Simulation summary

GaBNP (Pmc21), -2.4% uniaxial strain along [100] by HSEsol -> theoretical VBM–CBM gap 1.2 eV
cubic dicobalt germanide (Fm-3m, #225) by PBEsol (remark: doubtful) -> spin polarisation near the Fermi level -25.39 %, largest local magnetic moment (spin contribution) 0.248 Bohr magnetons
monoclinic ordered NbAs0.25P0.75 (C2, #5), biaxial ε∥ = +1.5%, (001) plane by PBEsol -> average volume per atom 16 A^3/atom
tetragonal AuHfTi (P4/nmm, #129) by r2SCAN -> density of electronic states g(E) within roughly 0.2 eV on either side of the Fermi level 0.944 states/eV per atom, direction-averaged Drude plasma frequency 3.759 eV, free-carrier plasma energy in the ab plane 4.181 eV, free-carrier plasma energy in the c direction 2.725 eV, orientation-averaged ρλ product 12.46 10⁻¹⁶ Ω m², resistivity–mean free path product in the basal plane 10.35 10⁻¹⁶ Ω m²